Simulation summary

V$_{2}$LiO$_{4}$ (#227), -0.75% biaxial strain parallel to (001) by DFT-r2SCAN → DOS near E$_{F}$ (about ±0.4 eV) 0.330 states/eV per atom, spin polarisation in the vicinity of the Fermi level 92.74 %, highest spin magnetic moment among all atomic sites 1.425 μ_B, energy difference ΔE with respect to the unstrained lattice 1.007 meV/atom, average of the two in-plane principal stresses (tension taken as positive) -1.790 GPa
TiNb$_{3}$O$_{8}$ (#10), uniaxially strained by -0.75% along [001] by DFT (LDA) → DOS near E$_{F}$ (about ±0.4 eV) 0.466 states/eV per atom
WSnS4 (Pmma) by DFT (LDA) → DOS near E$_{F}$ (about ±0.4 eV) 0.331 states/eV per atom
IrTi$_{7}$Si$_{8}$ (#6), +0.5% biaxial strain parallel to (001) by DFT-PBEsol → DOS near E$_{F}$ (about ±0.4 eV) 0.493 states/eV per atom, energy difference ΔE with respect to the unstrained lattice 0.532 meV/atom, average of the two in-plane principal stresses (tension taken as positive) 1.356 GPa
MoHf$_{3}$S$_{8}$ (#164) by rVV10 → DOS near E$_{F}$ (about ±0.4 eV) 0.258 states/eV per atom, shear modulus (VRH average) 27.49 GPa, polycrystalline Young's modulus (Hill) 67.71 GPa, elastic stiffness c11 140.3 GPa, elastic stiffness c12 28.75 GPa, elastic stiffness c13 12.26 GPa
VSe$_{4}$ (#15) by DFT (LDA) → DOS near E$_{F}$ (about ±0.4 eV) 0.324 states/eV per atom
In$_{4}$AgNi$_{6}$Pd (#25) by DFT-r2SCAN → DOS near E$_{F}$ (about ±0.4 eV) 0.694 states/eV per atom
AlNb$_{4}$Te$_{8}$ (#216), +3% biaxial strain parallel to (111) by DFT-PBE → DOS near E$_{F}$ (about ±0.4 eV) 0.540 states/eV per atom
MoZrN$_{2}$ (#164), ordered, space group P-3m1, 62% unlike pairs by optB88-vdW → DOS near E$_{F}$ (about ±0.4 eV) 0.418 states/eV per atom
Al$_{2}$Ni$_{2}$ZrHf (#38), +2% biaxial strain parallel to (001) by DFT-PBEsol → DOS near E$_{F}$ (about ±0.4 eV) 0.541 states/eV per atom, energy difference ΔE with respect to the unstrained lattice 9.053 meV/atom, average of the two in-plane principal stresses (tension taken as positive) 4.497 GPa
ordered Hf$_{0.25}$Ti$_{0.75}$Si (#11), uniaxially strained by -2.25% along [100] by DFT-r2SCAN → DOS near E$_{F}$ (about ±0.4 eV) 0.349 states/eV per atom, energy difference ΔE with respect to the unstrained lattice 7.223 meV/atom, uniaxial tensile stress (negative in compression) -6.673 GPa
HfSi$_{5}$C$_{4}$Ge$_{2}$ (#25), -0.8% biaxial strain parallel to (100) by GFN1-xTB (tight binding) → DOS near E$_{F}$ (about ±0.4 eV) 0.123 states/eV per atom